Calculated properties

1. SrNb<sub>6</sub>O<sub>16</sub> (Cm): r²SCANh net magnetic moment 0.00 μB/atom
2. Hf<sub>2</sub>TiN<sub>2</sub> (R3m): r²SCAN net magnetic moment 0.00 μB/atom
3. Pm<sub>2</sub>O<sub>3</sub> (Ia-3): r²SCAN+rVV10 (remark: 4f moments left out) net magnetic moment 0.00 μB/atom
4. ThOSe (P4/nmm): r²SCAN net magnetic moment 0.00 μB/atom
5. CaTiN<sub>2</sub> (R-3m): r²SCAN net magnetic moment 0.00 μB/atom
6. Ba6PtAu (P-31c): r²SCAN net magnetic moment 0.06 μB/atom
7. Rb<sub>5</sub>O<sub>2</sub>F (Cmcm): r²SCAN net magnetic moment 0.00 μB/atom
8. VSb6O12 (R-3): r²SCAN net magnetic moment 0.00 μB/atom
9. Cu2CdSiS4 (I-42m): r²SCAN+rVV10 net magnetic moment 0.00 μB/atom
10. CsTaSBr<sub>4</sub> (C2): r²SCAN net magnetic moment 0.00 μB/atom
11. Ba<sub>3</sub>In<sub>2</sub>O<sub>6</sub> (I4/mmm): r²SCAN net magnetic moment 0.00 μB/atom
12. ScSe<sub>5</sub> (Cmcm): DFT-LDA net magnetic moment 0.00 μB/atom